Task: estimate the SCAN+rVV10 result for Y₆Zn₅Sn (Immm, #71) (remark: doubtful: it includes the strain energy of another functional's geometry).
Answer: formation energy -0.52 eV per atom

Q: What does mBEEF give for LaRh₄Sn₆ (I-42m, #121) (remark: doubtful: it includes the strain energy of another functional's geometry)?
A: The formation energy is -0.71 eV per atom.

Task: estimate the DFT-PBEsol result for Zr₂TiC₂ (C2/m, #12).
Answer: formation energy -0.78 eV per atom

Task: estimate the MACE-MPA-0 (machine-learned potential) result for CdZnSe₂ (R3m, #160).
Answer: formation energy -0.66 eV per atom